Formula	Symmetry	System	Theory	Remark	Result
Ni2Fe2Mn3	#44	under 15 GPa pressure	DFT (PBEsol)	doubtful	V/N 9.8 Å^3/atom
WTiK2N4	#82	-	MACE-MPA-0 (machine-learned potential)	-	V/N 18.0 Å^3/atom
AgMn4C2As	#187	-	hybrid DFT (HSE06)	-	calculated VBM–CBM gap 0.00 eV
Au6CoPd	#139	-	PET-OMat-S (machine-learned potential)	without LO-TO splitting	maximum zone-center phonon frequency (no LO-TO splitting) 178 cm⁻¹